Simulation summary

| compound | space group | case | theory | remark | result |
|---|---|---|---|---|---|
| 4H-SiC | P6₃mc | Sc–Si complex (Sc_Si–Si_C), 4H polytype, charge 0, spin 1/2, on the quasi-cubic site of C and the quasi-cubic site of Si, about C3v symmetry, nucleus: C with 3 Si at 1.82 to 1.86 Å and 1 Sc at 2.07 Å, 3.22 Å from the atom with the most spin, mean of 3 alike | DD-PBE0 on HSE06 geometries | - | isotropic ¹³C hyperfine coupling a 6.84 MHz; axial ¹³C hyperfine coupling b (A∥ = a + 2b) 3.27 MHz; net spin on the atom (in its Voronoi cell) 0.031 electrons |
| cubic diamond (C) | - | substitutional Nb (Nb_C), charge 0, spin 1/2, about D2d symmetry, nucleus: C with 4 C at 1.54 to 1.56 Å, 2.95 Å from the atom with the most spin, mean of 8 alike | r²SCAN on HSE06 geometries | in a test radical the isotropic part was over 25% off the all-electron value | isotropic ¹³C hyperfine coupling a 2.71 MHz; axial ¹³C hyperfine coupling b (A∥ = a + 2b) 0.66 MHz |